Computed values

PdTh [Pnma], +1.5% biaxial (001) strain at constant perpendicular cell length
functional: PBEsol
calculated band-gap energy: 0.00 eV

rock-salt SrO [Fm-3m]
functional: HSE06@PBE
calculated band-gap energy: 5.02 eV
experiment: band gap 5.77 eV

HfSiC2 [P63mc]
functional: revPBE
calculated band-gap energy: 1.12 eV

BaO [P4/nmm]
functional: HSE06@PBE
calculated band-gap energy: 5.11 eV
experiment: BaO (Fm-3m): band gap 4.2 eV (single crystal)

Al2GaP2As [Cm], +3% biaxial (001) strain at constant perpendicular cell length
functional: HSE06@PBE
calculated band-gap energy: 1.92 eV

B1 LiCl, (110) plane strained biaxially by +1.5%
functional: PBE+D4
calculated band-gap energy: 6.18 eV
experiment: unstrained LiCl (Fm-3m): band gap 9.33 eV

GeSiO4 [F-43m], on the lattice of SnSiO4
functional: B3LYP
calculated band-gap energy: 3.89 eV

Si6Ge5C [Cm]
functional: HSEsol
calculated band-gap energy: 0.65 eV

Cd3SeTe2 [P3m1], +0.5% [1-100] uniaxial strain
functional: PBE0@PBE
calculated band-gap energy: 1.59 eV

anatase TiO2 [I41/amd], -1% [001] uniaxial strain
functional: HSE06
calculated band-gap energy: 3.56 eV
experiment: unstrained TiO2 (anatase, I41/amd): band gap 3.2 eV

Bi2Na [Fd-3m]
functional: MS2
calculated band-gap energy: 0.00 eV

Ag3Na3K2Se4 [Cm], (001) plane strained biaxially by -1%
functional: PBE
calculated band-gap energy: 0.93 eV